Computed values

PET-OMat-S (machine-learned potential) predicts that a (101)-oriented tetragonal NiCo2 surface (I4_1/amd) (10.3-Å-thick slab) has a specific surface energy of 2.66 J/m².
MACE-MPA-0+D3(BJ) (machine-learned potential) gives a (010)-oriented monoclinic Bi3AsSe3 surface (P2_1/m) (10.5-Å-thick slab) a specific surface energy of 0.58 J/m².
WC gives the (001) surface of IrSiTe (P21/c) (14.5 Å film) (remark: doubtful: it includes the strain energy of another functional's geometry) a specific surface energy of 1.24 J/m².
HISS gives a (100)-oriented monoclinic Sr5N2S2 surface (C2/m) (11.3-Å-thick slab) (remark: doubtful: it includes the strain energy of another functional's geometry) a specific surface energy of 0.44 J/m².
DFT (LDA) gives a (110)-oriented orthorhombic AlZnTi3 surface (Cmcm) (7.6-Å-thick slab) (remark: doubtful: it includes the strain energy of another functional's geometry) a specific surface energy of 2.22 J/m².
optB88-vdW predicts that the (010) surface of Tl5BiSe4 (C2/m) (8.6 Å film) (remark: doubtful: it includes the strain energy of another functional's geometry) has a specific surface energy of 0.40 J/m².
MEAM (force field) gives the (001) surface of Rh (Fm-3m) (13.2 Å film) a specific surface energy of 2.91 J/m².
MACE-MPA-0 (machine-learned potential) gives the (110) surface of In2GaAs3 (C2221) (17.0 Å film) a specific surface energy of 0.69 J/m².